| compound | space group | theory | result |
|---|---|---|---|
| Ni2RhGe | P21 | DFT (r2SCAN) | field gradient Vzz (Rh) -2.16 ×10²¹ V/m²; field gradient's asymmetry (Rh) 0.66; field gradient Vzz (Ge) -3.19 ×10²¹ V/m²; field gradient's asymmetry (Ge) 0.82; quadrupole coupling size (Ge) 15.1 MHz; highest NQR line (Ge) 2.37 MHz |
| ZnIrTeO₆ | P-31c | DFT (r2SCAN) | field gradient Vzz (O) -13.8 ×10²¹ V/m²; field gradient's asymmetry (O) 0.41; quadrupole coupling size (O) 8.57 MHz; highest NQR line (O) 2.49 MHz |
| Co₃As | Cmcm | DFT (r2SCAN) | field gradient Vzz (As) -4.31 ×10²¹ V/m²; field gradient's asymmetry (As) 0.16; quadrupole coupling size (As) 32.4 MHz; highest NQR line (As) 16.3 MHz |
| BaSb₂As | C2/m | r2SCAN+rVV10 | field gradient Vzz (Ba) 3.25 ×10²¹ V/m²; field gradient's asymmetry (Ba) 0.95; quadrupole coupling size (Ba) 18.5 MHz; highest NQR line (Ba) 10.6 MHz; field gradient Vzz (Sb) -45.3 ×10²¹ V/m²; field gradient's asymmetry (Sb) 0.44 |
| Na₃Cr₃TaSe₈ | R-3m | DFT (r2SCAN) | field gradient Vzz (Na) -0.31 ×10²¹ V/m²; field gradient's asymmetry (Na) 0.43; quadrupole coupling size (Na) 0.778 MHz; highest NQR line (Na) 0.401 MHz; field gradient Vzz (Cr) -2.18 ×10²¹ V/m²; field gradient's asymmetry (Cr) 0.11 |
| HfPo | P6₃/mmc | DFT (r2SCAN) | field gradient Vzz (Hf) 5.08 ×10²¹ V/m²; field gradient's asymmetry (Hf) 0.00; quadrupole coupling size (Hf) 414 MHz; highest NQR line (Hf) 88.7 MHz; field gradient Vzz (Po) 26.6 ×10²¹ V/m²; field gradient's asymmetry (Po) 0.00 |
| Sc₃AgZn₂ | P4/mmm | DFT (r2SCAN) | field gradient Vzz (Ag) -1.55 ×10²¹ V/m²; field gradient's asymmetry (Ag) 0.00; field gradient Vzz (Zn) 0.11 ×10²¹ V/m²; field gradient's asymmetry (Zn) 0.00; quadrupole coupling size (Zn) 0.320 MHz; highest NQR line (Zn) 0.096 MHz |
| hexagonal Ti₅Si₃ | - | DFT (r2SCAN) | field gradient Vzz (Si) 3.20 ×10²¹ V/m²; field gradient's asymmetry (Si) 0.68 |
| Sr₂MgPd₃Sb₄ | P-4m2 | DFT (r2SCAN) | field gradient Vzz (Sr) 2.50 ×10²¹ V/m²; field gradient's asymmetry (Sr) 0.16; quadrupole coupling size (Sr) 18.4 MHz; highest NQR line (Sr) 3.07 MHz; field gradient Vzz (Mg) -0.27 ×10²¹ V/m²; field gradient's asymmetry (Mg) 0.00 |
| Mg₂Ni₃Rh | R-3m | DFT (r2SCAN) | field gradient Vzz (Mg) 0.59 ×10²¹ V/m²; field gradient's asymmetry (Mg) 0.00; quadrupole coupling size (Mg) 2.84 MHz; highest NQR line (Mg) 0.852 MHz; field gradient Vzz (Ni) -1.09 ×10²¹ V/m²; field gradient's asymmetry (Ni) 0.99 |
| Ca₂MgZn₄Al₃ | P-4m2 | DFT (r2SCAN) | field gradient Vzz (Ca) 1.08 ×10²¹ V/m²; field gradient's asymmetry (Ca) 0.56; quadrupole coupling size (Ca) 1.07 MHz; highest NQR line (Ca) 0.221 MHz; field gradient Vzz (Mg) -0.02 ×10²¹ V/m² |
| Ba3Hf2O5S2 | I4/mmm | DFT (r2SCAN) | field gradient Vzz (Hf) 5.42 ×10²¹ V/m²; field gradient's asymmetry (Hf) 0.00; quadrupole coupling size (Hf) 441 MHz; highest NQR line (Hf) 94.6 MHz; field gradient Vzz (S) 2.82 ×10²¹ V/m²; field gradient's asymmetry (S) 0.00 |
| C₁₆H₁₃N₃O₅S | P-1 | r2SCAN+rVV10 | field gradient Vzz (S) -0.86 ×10²¹ V/m²; field gradient's asymmetry (S) 0.83; quadrupole coupling size (S) 1.45 MHz; highest NQR line (S) 0.805 MHz |
| Zr₂CoCuZn | P2₁/m | DFT (r2SCAN) | field gradient Vzz (Co) 7.76 ×10²¹ V/m²; field gradient's asymmetry (Co) 0.40; quadrupole coupling size (Co) 78.8 MHz; highest NQR line (Co) 16.6 MHz; field gradient Vzz (Cu) 2.08 ×10²¹ V/m²; field gradient's asymmetry (Cu) 0.64 |
| La₃Ga₂ | P4/mbm | DFT (r2SCAN) | field gradient Vzz (Ga) -0.98 ×10²¹ V/m²; field gradient's asymmetry (Ga) 0.20; quadrupole coupling size (Ga) 4.05 MHz; highest NQR line (Ga) 2.04 MHz |
| C₃₂H₃₂N₂O₃ | C2 | r2SCAN+rVV10 | field gradient Vzz (N) -6.73 ×10²¹ V/m²; field gradient's asymmetry (N) 0.14; quadrupole coupling size (N) 3.33 MHz; highest NQR line (N) 2.61 MHz |
| Ti₂CuGa₃ | Fmmm | DFT (r2SCAN) | field gradient Vzz (Cu) -0.13 ×10²¹ V/m²; field gradient's asymmetry (Cu) 0.98; quadrupole coupling size (Cu) 0.718 MHz; highest NQR line (Cu) 0.413 MHz |
| Rb3CeAc2Te6 | C2/m | r2SCAN+rVV10 | field gradient Vzz (Ac) 5.72 ×10²¹ V/m²; field gradient's asymmetry (Ac) 0.01 |
| K₃ZnBr₅ | I4/mcm | r2SCAN+rVV10 | field gradient Vzz (Zn) -1.20 ×10²¹ V/m²; field gradient's asymmetry (Zn) 0.00; quadrupole coupling size (Zn) 3.53 MHz; highest NQR line (Zn) 1.06 MHz |
| NiPdGe | P4/nmm | DFT (r2SCAN) | field gradient Vzz (Ni) 1.49 ×10²¹ V/m²; field gradient's asymmetry (Ni) 0.00; quadrupole coupling size (Ni) 5.85 MHz; highest NQR line (Ni) 2.93 MHz; field gradient Vzz (Ge) -3.67 ×10²¹ V/m²; field gradient's asymmetry (Ge) 0.00 |
| Fr₂MoO₂S₂ | C2/c | r2SCAN+rVV10 | field gradient Vzz (Fr) 7.24 ×10²¹ V/m²; field gradient's asymmetry (Fr) 0.59; field gradient Vzz (Mo) 3.28 ×10²¹ V/m²; field gradient's asymmetry (Mo) 0.99; quadrupole coupling size (Mo) 1.74 MHz; highest NQR line (Mo) 0.462 MHz |
| C₁₀H₁₈OS₄ | P2₁ | r2SCAN+rVV10 | field gradient Vzz (O) -18.0 ×10²¹ V/m²; field gradient's asymmetry (O) 0.33; quadrupole coupling size (O) 11.1 MHz; highest NQR line (O) 3.28 MHz |
| Au3InGa7 | R-3c | DFT (r2SCAN) | field gradient Vzz (In) -1.39 ×10²¹ V/m²; field gradient's asymmetry (In) 0.00; quadrupole coupling size (In) 25.9 MHz; highest NQR line (In) 4.31 MHz |
| CaAgF₅ | P-1 | DFT (r2SCAN) | field gradient Vzz (Ca) -5.21 ×10²¹ V/m²; field gradient's asymmetry (Ca) 0.24; quadrupole coupling size (Ca) 5.14 MHz; highest NQR line (Ca) 1.09 MHz |